DFT results

scandium aluminate in C2/m by mBJ -> computed energy gap 5.55 eV